HSE06+BSE gives O$_8$Se$_3$Te in No. 6 (+2% uniaxial strain along [010], other dimensions held) a median photon energy of the optical transitions of 6.408 eV.